Simulation summary

Calculations on tetragonal Ti4CrTc5 (P4/mmm, #123) with r2SCAN meta-GGA yield a number of electrons in occupied 3d states per Ti atom of 2.9, a barycentre of the filled part of the Ti 3d band referenced to the Fermi energy of -1.91 eV, a number of electrons in occupied 3d states per Cr atom of 5.1, a barycentre of the filled part of the Cr 3d band referenced to the Fermi energy of -2.50 eV, a number of electrons in occupied 4d states per Tc atom of 6.2 and a barycentre of the filled part of the Tc 4d band referenced to the Fermi energy of -2.28 eV.